Compound  Symmetry  Theory  Result
cubic rubidium tetrahydridoborate  F-43m  r2SCAN with spin–orbit coupling  valence split off energy 0.010 eV; valence spin splitting 0.00 meV; conduction spin splitting 0.00 meV
rhombohedral Ba3LaScS6  R-3c  r2SCAN with spin–orbit coupling  valence split off energy 0.12 eV; valence spin splitting 0.00 meV; valence spin splitting coefficient α 0.00 eV Å; conduction spin splitting 0.00 meV; conduction spin splitting coefficient α 0.00 eV Å
cubic Ca6Si2NF  Fm-3m  r2SCAN with spin–orbit coupling  valence split off energy 0.025 eV; valence spin splitting 0.00 meV; valence spin splitting coefficient α 0.00 eV Å; conduction spin splitting 0.00 meV; conduction spin splitting coefficient α 0.00 eV Å
Lu(BH4)3  Fm-3c  r2SCAN with spin–orbit coupling  valence split off energy 0.024 eV; valence spin splitting 0.00 meV; valence spin splitting coefficient α 0.00 eV Å; conduction split off energy 0.14 eV; conduction spin splitting 0.00 meV